Computed values

bare GaN(10-10), ordered monolayer of the alcohol C18H38O (R-OH → RO* + H*, R = octadecyl, H* on a surface anion), 3.04 molecules per nm², 1 per cell by rev-vdW-DF2 (remark: this kind of calculation missed its lab check; such changes were mostly too negative) → surface-dipole contribution to the work function change on coating (vacuum-level step, no band bending) -0.18 eV
pristine AlN(10-10), ordered monolayer of the carboxylic acid C13H10O2 (R-COOH → RCOO* + H*, R = biphenyl-4-yl, H* on a surface anion), areal density 3.24 nm⁻², 1-molecule supercell by BEEF-vdW on rev-vdW-DF2 geometries (remark: this kind of calculation missed its lab check; such changes were mostly too negative) → surface-dipole contribution to the work function change on coating (vacuum-level step, no band bending) -1.75 eV
pristine (10-10) surface of wurtzite ZnO, ordered monolayer of the thiol C6H6S (R-SH → RS* + H*, R = phenyl, H* on a surface anion), areal density 2.39 nm⁻², 2-molecule supercell by rev-vdW-DF2 (remark: this kind of calculation missed its lab check; such changes were mostly too negative) → surface-dipole contribution to the work function change on coating (vacuum-level step, no band bending) -0.43 eV
bare rutile TiO2(110), ordered monolayer of the alcohol C4H10O (R-OH → RO* + H*, R = butyl, H* on a surface anion), 2.61 molecules per nm², 1 per cell by r2SCAN+rVV10 on rev-vdW-DF2 geometries (remark: this kind of calculation missed its lab check; sensitive to the slab's thickness; such changes were mostly too negative) → surface-dipole contribution to the work function change on coating (vacuum-level step, no band bending) -1.42 eV
(0001) face of bare cobalt, ordered monolayer of the carboxylic acid C12H22O2 (R-COOH → RCOO* + ½ H2, R = undec-10-enyl), areal density 3.81 nm⁻², 1-molecule supercell by optB88-vdW on rev-vdW-DF2 geometries (remark: this kind of calculation missed its lab check; such changes were mostly too negative; noisy by about 0.05 eV) → work function change upon coating -1.07 eV
(111) face of bare platinum, ordered monolayer of the carboxylic acid C13H23F3O2 (R-COOH → RCOO* + ½ H2, R = 12,12,12-trifluorododecyl), areal density 4.28 nm⁻², 2-molecule supercell by BEEF-vdW on rev-vdW-DF2 geometries (remark: this kind of calculation missed its lab check; such changes were mostly too negative) → work function change upon coating -0.43 eV
bare RuAl(110), ordered monolayer of the carboxylic acid C3H6O2 (R-COOH → RCOO* + ½ H2, R = ethyl), 5.32 molecules per nm², 2 per cell by rev-vdW-DF2 (remark: this kind of calculation missed its lab check; r2SCAN+rVV10's magnetism here may be an artefact; such changes were mostly too negative) → work function change upon coating -1.49 eV